According to r²SCAN, SnGeAs2 [I-42d] (with the lattice vectors of ZnGeAs2) has a lowest ω_opt(Γ) (< 0 if imaginary) of -111.5 cm^-1.
According to GGA-PBEsol, Cd3HgTe4 (cadmium mercury telluride) [Pm] has a lowest ω_opt(Γ) (< 0 if imaginary) of 21.24 cm^-1.
According to GGA-PBEsol, VNbC2 [P-6m2] has a lowest ω_opt(Γ) (< 0 if imaginary) of 282.9 cm^-1, a phonon contribution to the basal-plane electrical resistivity at 300 K of 41.46 μΩ-cm, a phonon resistivity ρ_ph parallel to c at T = 300 K of 13.61 μΩ-cm, a λ_ep of 1.147 and an electronic mean free path ℓ at 300 K of 4.090 nm.
According to r2SCAN+rVV10, ZrTaSe2Te2 [P3m1] (with the lattice vectors of ZrPtSe2Te2) has a lowest ω_opt(Γ) (< 0 if imaginary) of 36.47 cm^-1.
According to GGA-PBEsol, intermetallic Ba2AgCu [R3m] ((11-20)-plane biaxial strain: -3%, cell clamped out of plane) has a lowest ω_opt(Γ) (< 0 if imaginary) of 49.63 cm^-1.
At the r²SCAN level, TaW2Mo [Immm] shows a lowest ω_opt(Γ) (< 0 if imaginary) of 154.8 cm^-1.
According to HSE, intermetallic ZrRhPt [P63/mmc] has a lowest ω_opt(Γ) (< 0 if imaginary) of 60.54 cm^-1.
At the r²SCAN level, CdZn4O5 [R3m] (+3% biaxial strain in the (0001) plane) shows a lowest ω_opt(Γ) (< 0 if imaginary) of 40.35 cm^-1.
According to HSE, LaPd2Al [R-3m] has a lowest ω_opt(Γ) (< 0 if imaginary) of 88.18 cm^-1.
At the r²SCAN level, InTeS [Cmcm] shows a lowest ω_opt(Γ) (< 0 if imaginary) of -81.68 cm^-1.
According to r²SCAN, intermetallic Pd4InGaAl4 [C2/m] (uniaxial strain ε = -2% along [001]) has a lowest ω_opt(Γ) (< 0 if imaginary) of 60.78 cm^-1.
According to GGA-PBEsol, W3Te4 [P63/m] (+3% uniaxial strain along [1-100]) has a lowest ω_opt(Γ) (< 0 if imaginary) of 43.16 cm^-1.
According to PET-MAD-S 1.6 (machine-learned potential), Cd2Zn3O5 (cadmium zinc oxide) [Cm] ([100] axis strained by +2.4%, remaining dimensions unchanged) has a lowest ω_opt(Γ) (< 0 if imaginary) of 62.06 cm^-1.
According to PET-MAD-S 1.6 (machine-learned potential), Ga3AlBSb5 [R3m] has a lowest ω_opt(Γ) (< 0 if imaginary) of 38.25 cm^-1.
According to HSE, NiSnF6 (nickel tin fluoride) [R-3] (under 2.5 GPa pressure) has a lowest ω_opt(Γ) (< 0 if imaginary) of 140.3 cm^-1.
At the MACE-MPA-0 (machine-learned potential) level, Zn3GaAlS6 (zinc gallium aluminum sulfide) [R3m] shows a lowest ω_opt(Γ) (< 0 if imaginary) of 40.68 cm^-1.